Calculated properties

| Formula | Space group | Case | Functional | Remark | Result | lab value |
|---|---|---|---|---|---|---|
| (100) NaAlSe2 surface | I4/mcm, tetragonal | d_slab = 11.3 Å | hybrid DFT (HSE06) | - | calculated smallest valence-to-conduction band gap at the same k-point 3.306 eV | - |
| TaSiP | P4/nmm | (100) surface, 8.5 Å film | hybrid DFT (HSE06) | - | calculated band gap 0.0 eV | - |
| (010) AgGaSTe surface | Cc, monoclinic | d_slab = 4.2 Å | DFT (PBEsol) | - | surface energy 0.3 J/m2 | - |
| (001) VNiGe surface | Pnma, orthorhombic | d_slab = 7.0 Å | OFR2 | - | calculated band gap 0.0 eV | - |
| RbKCd2As2 | P-3m1 | neutral Rb vacancy, 24-atom cell, from the pure elements | DFT (PBEsol) | - | formation energy 2.1 eV | - |
| WMoRu4Ir2 | Amm2, orthorhombic | neutral antisite molybdenum on the iridium sublattice, 32-atom supercell | DFT (r2SCAN) | - | mean outward NN displacement Δr around the defect 0.009 Å; largest host-atom relaxation distance 0.040 Å | - |
| Ga4Se3S | C2/m | sheet, 1 layer | HISS+SOC | - | calculated smallest valence-to-conduction band gap at the same k-point 3.344 eV; hole effective mass mh* harmonically averaged over directions 3.612 m0 | - |
| Hg5ZnS3Se3 | P3m1, trigonal | chlorine-on-sulfur substitution (site 3 of 3), 1 out of 9 | PET-OMat-S (machine-learned potential) | - | substitutional energy -0.8 eV | - |
| (11-20) zinc monoselenide surface | R3m, rhombohedral | d_slab = 8.0 Å | DFT (PBEsol) | - | surface energy 0.4 J/m2 | ZnSe (F-43m): surface energy = 0.6 J/m² ((110) face, fracture energy, fracture experiments) |
| VAu5 | P2/m | - | AM05 | - | magnetization M 0.5 μ_B/atom | - |
| IrIn2O6 | P42/mnm | (001) surface, 4.9 Å film | DFT (r2SCAN) | - | density of states within about 0.2 eV of the Fermi energy 0.180 states/eV per atom; electron spin polarization in an energy window around EF 23.94 %; largest atomic spin magnetic moment 1.173 μ_B | - |
| CoI2O6 | P2_1, monoclinic | sulfur-on-oxygen substitution (site 1 of 6), 1 out of 24 | PBEsol+DMFT | - | largest screened d-shell local moment in the paramagnetic phase 2.863 μ_B; largest instantaneous d-shell moment m_inst 2.890 μ_B | - |
| Cd8SSeTe6 | Cm, monoclinic | - | GW (G0W0 from r2SCAN) | - | calculated largest gap near EF 1.029 eV; calculated energy separation between the highest filled and lowest empty states 1.029 eV | - |
| CdZn2Se3 | I-4m2 | Ag substituting for Cd, 1 in 5 | DFT-LDA | doubtful: it includes the strain energy of another functional's geometry | substitutional energy 1.7 eV | - |
| O'3-NaNiO2 | C2/m | (100) surface, 10.0 Å film | DFT (PBEsol) | - | electron work function 5.2 eV | - |
| (010) FrAgS surface | Cmcm, orthorhombic | d_slab = 13.7 Å | DFT (r2SCAN) | - | ionization potential 3.6 eV | - |
| Sc5Ga2Te | Fmmm | neutral Sc vacancy (12-fold site), 32-atom cell, from the pure elements | hybrid DFT (HSE06) | doubtful: it includes the strain energy of another functional's geometry | formation energy 1.6 eV | - |
| GdCu2O4 | I4_1/a, tetragonal | - | PBEsol+DMFT | - | largest screened d-shell local moment in the paramagnetic phase 0.319 μ_B; largest instantaneous d-shell moment m_inst 0.863 μ_B | - |
| purple plague (gold dialuminide) | - | tantalum-on-aluminum substitution, 1 out of 32 | BEEF-vdW | doubtful: it includes the strain energy of another functional's geometry | substitutional energy 1.8 eV | - |
| CoSeBr | C2/m, monoclinic | 2D sheet, layer count 3 | rVV10 | - | cleavage energy 0.4 J/m2 | - |
| TlCdFBr2 | P21/m | sheet, 2 layers | r2SCAN+rVV10 | - | ionization potential 6.9 eV | - |
| divanadium pentoxide | P2_1/c, monoclinic | 2D sheet, layer count 2 | r2SCAN+D3(BJ) | - | electron affinity 6.3 eV | V2O5 (Pmmn): electron affinity = 6.46 eV |
| BaCa2La3Ge3Sn3 | C2, monoclinic | - | hybrid DFT (HSE06) | doubtful: it includes the strain energy of another functional's geometry | mixing energy relative to CaLaGeSn and BaLaGeSn in the Amm2 structure 14.31 meV atom⁻¹ | - |
| (100) TiWNi2Si2 surface | P2_1/m, monoclinic | d_slab = 12.1 Å | hybrid DFT (HSE06) | - | electron work function 2.8 eV | - |
| Ge2Bi2Te5 | R3m, rhombohedral | aluminum-on-germanium substitution (site 2 of 2), 1 out of 8 | r2SCANh | doubtful: the k-mesh, or the interpolation on it, may be too coarse | calculated largest gap near EF 0.206 eV; calculated energy separation between the highest filled and lowest empty states 0.206 eV | - |
| ZrMo2O8 | P-3m1 | - | r2SCAN+D3(BJ) | doubtful: two programs disagree under rev-vdW-DF2 | elastic constant C11 85.27 GPa; elastic constant C12 109.2 GPa; elastic constant C44 -13.36 GPa | - |
| ZrCrB | P4/nmm, tetragonal | neutral zirconium vacancy, 24-atom supercell | DFT (r2SCAN) | doubtful | total spin moment ms of the cell 1.836 μ_B | - |
| LaYAgZn | F-43m, cubic | lithium-on-silver substitution, 1 out of 8 | PET-OMat-S (machine-learned potential) | - | substitutional energy 0.7 eV | - |
| (010) RbBr2Cl surface | Cm, monoclinic | d_slab = 7.7 Å | DFT (PBEsol) | - | mean nearest-neighbor separation 2.650 Å; smallest interatomic separation 2.448 Å | - |
| YPt2Ge | P63/mmc | Al substituting for Pt, 1 in 16 | DFT (r2SCAN) | - | lattice parameter a 4.375 Å; c lattice constant 9.065 Å; average distance from the dopant site to its 11 nearest neighbors 2.867 Å; ΔV_atom/V_atom 0.905 % | - |
| BiSbSeTe2 | R-3m, rhombohedral | 2D sheet, 1 layer thick | r2SCAN+D4 | doubtful | ionization potential 5.3 eV | - |
| NaSrVF6 | P312, trigonal | neutral hydrogen at an interstitial site, 27-atom supercell, referenced to the pure elements | DFT (r2SCAN) | - | formation energy 1.9 eV | - |